DFT results

| compound | case | method | remark | result |
|---|---|---|---|---|
| SiO2 on Si0.75Ge0.25(110) strained to Si | Si dangling bond (backed by three Si, a centre of the Pb family) near the interface, 0.9 Å into the Si0.75Ge0.25 from interface 1, total charge 0, reaction: Si-H + H′2 → Si-H′ + HH′ | RPBE + transition-state theory with a kT/h prefactor | one path at one site in one model; the same calculation in HSE06 missed its lab check | log10 of the zero-point-corrected forward rate per second (at 125 °C) -19.1; log10 of the zero-point-corrected forward rate per second (at 400 °C) -5.8; log10 of the zero-point-corrected reverse rate per second (at 125 °C) -18.3; log10 of the zero-point-corrected reverse rate per second (at 400 °C) -5.3 |
| regular N atom near the interface of nitrided SiO2 on the polar faces of 4H-SiC | 1.0 Å into the 4H-SiC from interface 2, the C face, (000-1), of 4H-SiC against nitrided SiO2, total charge +1, reaction: H in a bond of the channel → H on the interface's N | r²SCAN + transition-state theory with a kT/h prefactor | one path at one site in one model; the reactants have a lower arrangement; not checked against measurements | log10 of the zero-point-corrected forward rate per second (at 125 °C) 8.4; log10 of the zero-point-corrected forward rate per second (at 400 °C) 10.5 |